DFT results

SrMnSb<sub>2</sub> (P4/nmm), Sn replacing Sb (8-fold site), 1-in-16 replacement / rVV10 (remark: not the ground state) / DOS near E<sub>F</sub> (about ±0.4 eV) 0.770 states/eV per atom / spin polarization ratio near the Fermi energy -19.20 % / net spin magnetization integrated over the cell 31.9 μ_B / largest atomic spin magnetic moment 3.711 μ_B
Ti<sub>2</sub>IrNiCu<sub>2</sub>Al<sub>2</sub> (P-4m2) / r²SCAN / length of lattice vector a 4.227 Å / c-axis length 6.011 Å
Y2Sc3InN6 (Pmm2), neutral Sc interstitial, 24-atom cell, from the pure elements / vdW-DF3-opt1 / formation enthalpy 4.17 eV
K2NbSnO6 (Fm-3m), Pb substituting for Sn, 1 in 4 / PET-OMat-S (machine-learned potential) / energy of substitution 2.75 eV